Calculated properties

## ScCd2NbO6 (P4/mmm, tetragonal)
DFT-PBEsol results
formation energy: -2.06 eV/atom

## AlBN2 (Cm, monoclinic)
rev-vdW-DF2 results
formation energy: -1.07 eV/atom

## GeSiCSn (P3m1)
DFT-PBE results
formation energy: 0.15 eV/atom

## Mn2Zr2O7 (Ima2)
PBE+U results
formation energy: -2.70 eV/atom

## Ta2TiN3 (P-6, hexagonal)
PET-OMat-S (machine-learned potential) results
formation energy: -1.31 eV/atom

## ordered Cd0.5Hg0.5Te (P3m1, trigonal)
PET-OMat-S (machine-learned potential) results
formation energy: -0.31 eV/atom

## Ga2AlP3 (P3m1)
PET-OMAD-S (machine-learned potential) results
formation energy: -0.46 eV/atom

## WGeSi2O8 (P3m1, trigonal)
DFT-PBEsol results
formation energy: -2.17 eV/atom

## MnSe2 (Pa-3)
DFT-PBEsol results
formation energy: -0.36 eV/atom

## Pb2MgSn2Te5 (P4mm, tetragonal)
DFT-PBEsol results
formation energy: -0.21 eV/atom

## IrPtCu2Al8 (C222, orthorhombic)
DFT-r2SCAN results
remark: doubtful: it includes the strain energy of another functional's geometry
formation energy: -0.44 eV/atom

## MnCo2O4 (I4_1/amd, tetragonal)
DFT-PBE results
remark: doubtful: it includes the strain energy of another functional's geometry
formation energy: -1.20 eV/atom

## InB5N6 (Cm, monoclinic)
rev-vdW-DF2 results
remark: doubtful: it includes the strain energy of another functional's geometry
formation energy: -0.77 eV/atom

## GeScSbSe4 (I-4m2, tetragonal)
DFT-PBEsol results
formation energy: -0.67 eV/atom

## Rb5AgTe3 (P-62m)
DFT-PBEsol results
formation energy: -0.76 eV/atom

## TaSbO5 (I4mm, tetragonal)
DFT-PBE results
formation energy: -1.70 eV/atom

## AuCuPdSn (P3m1, trigonal)
SevenNet-l3i5 (machine-learned potential) results
formation energy: -0.02 eV/atom

## CaPbH4 (P-6m2)
DFT (LDA) results
formation energy: -0.16 eV/atom

## Hf2CSi (R-3m, rhombohedral)
DFT-PBEsol results
remark: doubtful: it includes the strain energy of another functional's geometry
formation energy: -0.78 eV/atom

## HfGeCSi (P3m1)
vdW-DF-cx results
remark: doubtful: it includes the strain energy of another functional's geometry
formation energy: -0.10 eV/atom

## RuIr3Ni2Si3 (P3m1, trigonal)
rSCAN results
remark: doubtful: it includes the strain energy of another functional's geometry
formation energy: -0.18 eV/atom

## Cs3Tl2Cl5 (P4/mmm, tetragonal)
r2SCAN+D4 results
remark: doubtful: it includes the strain energy of another functional's geometry
formation energy: -1.82 eV/atom

## ScGaO3 (C2/m, monoclinic)
DFT-PBEsol results
remark: doubtful: it includes the strain energy of another functional's geometry
formation energy: -2.79 eV/atom

## Pd3Au3Sn2 (R-3m, rhombohedral)
rev-vdW-DF2 results
remark: doubtful: it includes the strain energy of another functional's geometry
formation energy: -0.15 eV/atom

## FeVN2Cl2 (P-6m2, hexagonal)
MACE-MPA-0 (machine-learned potential) results
remark: doubtful: it includes the strain energy of another functional's geometry
formation energy: -0.29 eV/atom

## Sn2Si4C5Ge (Cm, monoclinic)
rev-vdW-DF2 results
formation energy: 0.36 eV/atom

## PtPdGeSi (Pm)
DFT-r2SCAN results
formation energy: -0.52 eV/atom

## ordered In0.2Ga0.8Sb (R3m, rhombohedral)
DFT (LDA) results
formation energy: -0.12 eV/atom

## RhPt2Ni (P3m1, trigonal)
PET-OMat-S (machine-learned potential) results
formation energy: 0.03 eV/atom

## RuNiCu (P3m1, trigonal)
DFT (LDA) results
remark: doubtful: it includes the strain energy of another functional's geometry
formation energy: 0.23 eV/atom

## anatase titanium dioxide
DFT-PBEsol results
formation energy: -3.14 eV/atom
experimental value: formation enthalpy = -224.6 kcal/mol (anatase, 298 K)

## Ga5SbN4As2 (P3m1, trigonal)
DFT (LDA) results
remark: doubtful: it includes the strain energy of another functional's geometry
formation energy: -0.27 eV/atom